Simulation summary

HfSiO4 [I41/amd], vanadium (V, which isn't a vacancy) on Hf's site, charge -1, spin 1, about Cs symmetry, nucleus: V with 7 O at 2.01 to 2.28 Å, part of the defect and with the most spin by hybrid DFT (HSE06) (remark: transition-metal guests' couplings missed their lab check; the orbital term is left out, and may be large) -> isotropic part of the ⁵¹V A tensor -152 MHz, dipolar ⁵¹V hyperfine coupling T (A∥ = a_iso + 2T) 35.4 MHz
monoclinic HfO₂, vanadium dopant on a Hf site, charge -1, spin 1, about C1 symmetry, nucleus: V with 7 O at 2.02 to 2.30 Å, part of the defect and with the most spin by r2SCAN on HSE06 geometries (remark: transition-metal guests' couplings missed their lab check; the orbital term is left out, and may be large) -> isotropic part of the ⁵¹V A tensor -113 MHz, dipolar ⁵¹V hyperfine coupling T (A∥ = a_iso + 2T) 21.1 MHz
4H-SiC [P6₃mc], vanadium dopant on a Si site, 4H polytype, charge -1, spin 1, on the quasi-cubic site of Si, about C3v symmetry, nucleus: V with 4 C at 2.02 to 2.06 Å, part of the defect and with the most spin by PBEsol on HSE06 geometries (remark: transition-metal guests' couplings missed their lab check; the orbital term is left out, and may be large) -> isotropic part of the ⁵¹V A tensor -61.1 MHz, dipolar ⁵¹V hyperfine coupling T (A∥ = a_iso + 2T) 5.01 MHz